Computed values

According to DFT (r2SCAN), an In atom (with a share of the trapped electrons; neighbours O at 2.14, 2.26, 2.28, 2.34 and 2.39 Å; nearest metal In at 2.86 Å; 2.01 Å from the defect) at an O vacancy holding one H (charge -1; as H on metal; the missing O was bonded to 3 In and 1 Zn; nearest metals In at 2.0 Å, In at 2.0 Å, Zn at 2.3 Å, In at 2.5 Å and In at 3.7 Å) in amorphous multicomponent oxide with In, Ga and Zn cations in a mole ratio of 5:1:3 (remark: such values missed their lab check, which had only other elements; a learned potential made the glass; it may ionize in a larger cell; metals trap two of the electrons, and in HSE06 such forms are almost never as stable as charge +1) has a quadrupole coupling C_Q of ¹¹⁵In of -237 MHz and a field-gradient asymmetry η of 0.35.
According to LAK on r2SCAN geometries, a Ga atom (bonded to 4 O; 3.27 Å from the defect) at interstitial H (charge -1; as H on metal; nearest metals Ga at 1.6 Å, Zn at 2.5 Å, Zn at 3.0 Å, Zn at 3.1 Å and Zn at 3.2 Å) in amorphous Ga-Zn-O with Ga:Zn = 2:1 (remark: such values missed their lab check; a learned potential made the glass; usually not the lowest form at this charge) has a quadrupole coupling C_Q of ⁷¹Ga of 10.7 MHz.
According to PBE0-D3(BJ)/SMD//B3LYP-D4, the aqueous reaction of H3PO4 with B(OH)2-OSi(OH)3 (a model cluster for borosilicate glass) that breaks the B–O bond (associative pathway, 6 additional explicit waters, etchant concentration 1 mol/L) (remark: this method missed its lab check; the change with temperature is unreliable) has a log10 of the Eyring rate per bond in s⁻¹ (80 °C, 1 mol/L of etchant) of 2.8 and a log10 of the Eyring rate per bond in s⁻¹ (160 °C, 1 mol/L of etchant) of 2.7.
At the rev-vdW-DF2 level, N2O adsorbed on Ir(111) precovered with 1.9 (MeCp) per nm² (1.61 nm² cell) shows a shortest bond from adsorbate N to surface Ir of 2.01 Å, a shortest bond from adsorbate O to surface Ir of 2.06 Å, a N-N bond length within the adsorbate of 1.21 Å and a N-O bond length within the adsorbate of 1.37 Å.
At the HSE06 on r2SCAN geometries level, an In atom (neighbours O at 2.09, 2.12, 2.13, 2.16 and 2.34 Å; nearest metal Ga at 3.06 Å; 4.86 Å from the defect) at an O vacancy holding one H (charge 0; as H on metal; the missing O was bonded to 1 In, 1 Ga and 1 Zn; nearest metals Zn at 1.7 Å, Ga at 2.0 Å, In at 2.6 Å, Ga at 3.1 Å and Ga at 3.3 Å) in amorphous multicomponent oxide with In, Ga and Zn cations in a mole ratio of 1:2:1 (remark: a learned potential made the glass; it may ionize in a larger cell; this form is never the stable one in HSE06) shows a net s spin on the atom (in its PAW sphere) of 0.008 electrons, a net p spin on the atom (in its PAW sphere) of 0.001 electrons and a net d spin on the atom (in its PAW sphere) of 0.000 electrons.
According to DFT (PBEsol), Ta_Ir at the Σ5 (310)[001] STGB of CsCl-type IrAl (area per solute atom of 0.85 nm²) (remark: not checked against measurements) has a Rice-Wang change in the work of separation per solute atom (negative if embrittling) (solute left where the cleavage finds it) of 1.06 eV.
According to ωB97X-D3(BJ), WHCl5 + AlH3 → WH2Cl4 + AlH2Cl (gas-phase ligand exchange) has a W-Cl distance (reacting bond in the first reactant) of 2.28 Å, a W-Cl Mayer bond order (reacting bond in the first reactant) of 1.12, a Hirshfeld charge on the W in the first reactant of 0.53 e, a Al-H distance (reacting bond in the second reactant) of 1.59 Å, a Al-H Mayer bond order (reacting bond in the second reactant) of 0.95 and a Hirshfeld charge on the Al in the second reactant of 0.49 e.
At the hybrid DFT (HSE06) level, N replacing O, plus added H, near the interface of an amorphous SiO2 layer on amorphous InGaZnO4 (in the amorphous InGaZnO4, 1.1 Å away from interface 2) (remark: one site in one model) shows a net spin moment (charge state 0) of 0.00 μB.
According to hybrid DFT (HSE06), a F–Mg defect pair (F_O–Mg_Hf) in hafnium oxide (HfO2) [Pca2_1] (charge 0, spin 1/2, on the O site with 3 Hf at a mean 2.10 Å, about C1 symmetry, nucleus: O with 1 Mg at 2.10 Å and 2 Hf at 2.24 to 2.27 Å, with the most spin) (remark: this charge is never the stable one; the electron may be partly the host's own) has a net p spin on the atom (in its PAW sphere) of 0.677 electrons.
According to r2SCAN ΔSCF on HSE06 geometries, a C atom (bonded to 1 H at 1.10 Å and 3 Si at 1.92 to 1.97 Å; bonded to the added H; 3.8 Å into the 4H-SiC from the interface at the Si face (0001) of 4H-SiC) at interstitial H (charge +1; 4.5 Å into the 4H-SiC from the interface at the Si face (0001) of 4H-SiC) in a stack of SiO2 on the polar faces of 4H-SiC (model 3) (remark: atoms' shifts narrowly missed their lab check; one small model of the interface) has a core-level C 1s binding-energy shift (relative to the mean line inside the 4H-SiC without the defect) of 1.64 eV.
According to ωB97M-V/SMD//B3LYP-D4, the aqueous-phase hydrolysis of the Si-O linkage by water in the Si(OSiH3)F2-OSiH3 cluster representing SiO2 (microsolvated by 4 additional waters, in pure water, associative channel) (remark: this method missed its lab check) has an electronic energy of the third intermediate relative to the separated reactants (adduct) of -27.5 kJ/mol, an electronic energy of the fourth transition state relative to the separated reactants (Si-O breaks) of -20.4 kJ/mol and an electronic energy of the product complex relative to the separated reactants of -30.0 kJ/mol.
At the B3LYP-D4/C-PCM level, the first intermediate in the aqueous cleavage of the Si-H bond of SiH(OH)2-H by OH⁻ (3 further explicit waters, etchant at 1 mol/L, associative path; at this point: adduct) shows a Si-H distance (bond to the leaving group) of 1.519 Å.
At the HISS level, an O vacancy with added 2 H near the interface of amorphous SiO2 on β-Ga2O3(-201) (1.0 Å into the β-Ga2O3 from interface 1) (remark: one site in one model; a metastable level in HSE06; the passivant doesn't stay bonded at the defect; includes a wider rearrangement of the stack; the same calculation in HSE06 missed its lab check) shows a transition level above valence band of β-Ga2O3 (+4/+3) of 4.17 eV.
At the DFT (r2SCAN) level, an O atom (bonded to 1 Ga and 3 Zn; 2.79 Å from the defect) at interstitial H (charge -1; as H on metal; nearest metals Zn at 1.6 Å, Zn at 1.8 Å, Zn at 2.6 Å, Ga at 2.9 Å and Ga at 3.4 Å) in amorphous multicomponent oxide with In, Ga and Zn cations in a mole ratio of 1:3:6 (remark: not checked against measurements; a learned potential made the glass; usually not the lowest form at this charge; includes a lasting rearrangement of the glass; without the cell's charged background, about 0.2 eV higher per unit of positive charge; with the core hole its sign may differ) shows an initial-state O 1s binding-energy shift (relative to its element's mean in the defect-free film) of -0.32 eV and an initial-state O 1s binding-energy shift (relative to the same atom without the defect) of -0.12 eV.
According to HSE06 on r2SCAN+rVV10 geometries, (Y, F)-codoped Pbcn Hf0.5Zr0.5O2 with 3.12% of the cations replaced by Y and 1.56% of the anions by F (unstressed, disorder represented by a single Zr16Hf15YO63F quasirandom cell) (remark: not checked against measurements) has an energy relative to the polar Pca21 phase of 27.9 meV per formula unit.
At the ωB97M-V without VV10//ωB97X-D3(BJ) level, gaseous Sc(NMe2)3 (name: tris(dimethylamido)scandium) shows a dipole moment of 0.01 D.
According to a collision-limit estimate on PBE0-D3(BJ) with Lindemann falloff, the gas-phase reaction cyclo[CH2CH2CHCHCHCHCHCH] → cyclo[CH2CHCHCHCHCHCHCH] + H (remark: not checked against measurements) has a log10 of an upper bound on the rate constant in s⁻¹ (300 °C, in 100 Pa of N2) of -3.4.
At the LDA on r2SCAN+rVV10 geometries level, a free-standing (100) film of 6 cation layers cut from polar orthorhombic (Pca21) Hf0.5Zr0.5O2 (polar axis c, Hf and Zr in alternate planes, 1×2 cell, bare, doped with 1 Ca for Hf and 1 O vacancy per 51 Å² cell, dopants in the outermost cation layer at the face with the lower vacuum level before doping) (remark: not checked against measurements) shows a solution energy (taking up rock-salt CaO and giving off monoclinic HfO2) of -0.469 eV per Ca and a change on doping in the vacuum-level step (face with the higher vacuum level before doping minus face with the lower vacuum level before doping) of 0.67 eV.
According to HSE06 on r2SCAN geometries, a Zn atom (neighbours O at 1.87 and 1.98 Å; H at 1.59 Å; nearest metal Zn at 2.64 Å; 1.59 Å from the defect) at an O vacancy holding one H (charge -1; as H on metal; the missing O was bonded to 1 Ga and 2 Zn; nearest metals Zn at 1.2 Å, Zn at 1.8 Å, Ga at 1.9 Å, Zn at 3.3 Å and Ga at 3.8 Å) in amorphous InGaZnO4 of low density (5.53 g/cm³) (remark: such values missed their lab check; a learned potential made the glass; it may ionize in a larger cell; metals trap two of the electrons, and in HSE06 such forms are almost never as stable as charge +1) has a quadrupole coupling C_Q of ⁶⁷Zn of 47.2 MHz and a field-gradient asymmetry η of 0.74.
At the HSE06 (partly with r2SCAN force constants) + T-matrix and Boltzmann transport level, a Cu atom occupying a Sn lattice site in cassiterite (SnO2) (defects with charge -1 and 2 unpaired electrons, no phonon scattering by free carriers, mean over crystal directions) (remark: the same calculation in r2SCAN missed its lab check on dopants that give free carriers; the defect's scattering is probably a little low; leaves out scattering by the defect's spin or reorientation) shows a threshold defect concentration (lowering the lattice thermal conductivity at 300 K by 10%) of 7.1e+19 cm⁻³.
At the r2SCAN+rVV10 with PBEsol's Born charges and ε∞ level, rutile TiO2 with 1 In for Ti and 1 Cl for O in 16 formula units (lowest arrangement found, stress-free, space group Cm, the ideal rutile cell's axes a ≤ b, single domain at 0 K and fixed strain) (remark: this method missed its lab check; the rutile cell can't hold a distortion that may lower it; the cell is polar, so this may be a frozen ferroelectric's response; undoped rutile TiO2 comes out much too soft) shows a permittivity between fields of ±1 MV/cm (along c) of 242, a polarization induced by 1 MV/cm (along c) of 21.32 μC/cm² and an energy density stored at 1 MV/cm (along c) of 8.92 J/cm³.
According to DFT (r2SCAN), a Pb atom occupying a Zn lattice site in zincite (ZnO) (N↑ − N↓ equivalent to 0 μB at q = +2 and 1 μB at q = +1) (remark: such values missed their lab check) has a relaxation energy (charge +2, from the geometry of charge +1) of 0.65 eV, a Huang Rhys factor (charge +2, from the geometry of charge +1) of 15, an effective phonon energy (charge +2, along the +2/+1 configuration coordinate) of 38 meV, a relaxation energy (charge +1, from the geometry of charge +2) of 0.69 eV, a Huang Rhys factor (charge +1, from the geometry of charge +2) of 17 and an effective phonon energy (charge +1, along the +2/+1 configuration coordinate) of 35 meV.
According to rev-vdW-DF2, the band of the symmetric Hf-O stretch of OH bonded to two Hf (mixed with the Hf-O stretch of O bonded to two Hf; one mode per cell) at the reacting site after the step Hf-O-H* + Hf(NMe2)4 → Hf-O-Hf(NMe2)3* + HNMe2 (earlier: HfCl4 binds at O-H and loses Cl as HCl, then H2O replaces the grafted group's Cl with OH, releasing HCl (three times)) on α-cristobalite SiO2(101) with a single-silanol density of 4.9 nm⁻² (1.6 nm² supercell) (remark: the product may have lower forms) has a mean length of the stretching bonds of 2.072 Å.
According to rev-vdW-DF2, HCOOH* decomposition to CHOH* and O* on the (111) face of rhodium carrying 1.3 acetylacetonate groups per square nanometer (1.57 nm² cell, acac: acetylacetonate) (remark: this method missed its lab check on clean surfaces' barriers; the barrier may be too high, as the path starts above the reactants' lowest state; any barrier to entering the layer is left out) has an energy of the transition state relative to the gas-phase reactant of 0.20 eV.
According to ωB97M-V/SMD//B3LYP-D4, the first transition state in the aqueous cleavage of the Si-N bond of Si(NH2)2-NH in the ring Si(NH2)2NH(SiH2NH)3 (a cluster model of silicon nitride) by F⁻ (3 further explicit waters, etchant at 1 mol/L, associative path; at this point: Si-F forms) has a Si-N Wiberg bond order (bond to the leaving group) of 0.76, an intrinsic atomic orbital charge on the central Si of 1.73 e, an intrinsic atomic orbital charge on the leaving N of -1.18 e and a Si-F Wiberg bond order (forming bond) of 0.18.
According to ωB97M-V/C-PCM//B3LYP-D4, nucleophilic cleavage of the Si–O bond in Si(OH)3-OH by aqueous F⁻ (associative pathway, 6 additional explicit waters, etchant concentration 1 mol/L) (remark: this method missed its lab check) has a Gibbs energy of the reactant complex relative to the separated reactants (25 °C) of 0.4 kJ/mol, a Gibbs energy of the first transition state relative to the separated reactants (Si-F forms, 25 °C) of 32.8 kJ/mol, a Gibbs energy of the intermediate relative to the separated reactants (adduct, 25 °C) of 19.2 kJ/mol, a Gibbs energy of the second transition state relative to the separated reactants (Si-O breaks and 2 H transfers, 25 °C) of 60.8 kJ/mol and a Gibbs energy of the product complex relative to the separated reactants (25 °C) of 7.3 kJ/mol.
According to rev-vdW-DF2, gaseous Al(C7H9N)Cl3 (C7H9N has SMILES Cc1cncc(C)c1) (from the crystal with space group P-1, 2 formula units per primitive cell, hypothetical packing copied from the Ga analogue) has a lowest harmonic wavenumber of 1 cm-1.
At the transition-state theory on r2SCAN+rVV10 level, the reaction Si-O + CH3OH → Si-OCH3 + H-O of one molecule with one Si-O bond in non-crystalline Zn2SiO4 (at a representative 1.66 Å Si–O bond, with the attacked Si coordinated by 4 O, and the leaving O by 2 Si and 1 Zn at 120° and 121° to that bond) (remark: not checked against measurements; a learned potential made the glass; other bonds change too; the search is unsure in glasses with a metal; includes the molecule's move from another atom, where it may react more easily; a higher saddle may lie on the way; no tunnelling or back reaction) shows a log10 of the rate constant in s⁻¹ (once the molecule is beside the bond, 400 °C) of 8.0 and a log10 of the rate constant in s⁻¹ (once the molecule is beside the bond, 900 °C) of 10.3.
At the rev-vdW-DF2 with HSE06 band edges level, Au in an interstitial position in cubic La2O3 [Ia-3] (μ_i = μ_i(pure element) for every species) (remark: a lower state may be missing; not checked against measurements) shows a formation energy with Fermi level in mid gap of 2.98 eV and a most stable charge with Fermi level in mid gap of 1 e.
According to ωB97X-D3(BJ), the reactant complex of the gas-phase protolysis WO2(OH)Cl + H2O → WO2(OH)2 + HCl (singlet) has a W-Cl distance (bond that the reaction breaks) of 2.31 Å, a W-Cl Mayer bond order (bond that the reaction breaks) of 0.96, a H-O distance (bond that the reaction breaks) of 0.97 Å, a H-O Mayer bond order (bond that the reaction breaks) of 0.96, a W-O distance (bond that the reaction forms) of 2.39 Å and a W-O Mayer bond order (bond that the reaction forms) of 0.26.
According to RPBE, a single Bi adatom at a close-packed step of V(110) (remark: the adatom is metastable, as it's lower once it enters or rearranges the surface) has an energy at the step's foot relative to the terrace of -0.524 eV.
At the RPBE on rescaled r2SCAN geometries level, an additional Br atom in a-W2N (in equilibrium with ideal Br2(g), most favorable site 50% filled, mean across cells) (remark: not checked against measurements; the glass itself settled at a site, which makes this unsure; a most stable site has a host atom moved to another place, and a lower one may have been missed; a site's energy may be too low, if the glass itself settled; a learned potential made the glass) shows a log10 of the gas pressure in bar (25 °C) of 58.0, a log10 of the gas pressure in bar (100 °C) of 48.2 and a log10 of the gas pressure in bar (400 °C) of 30.8.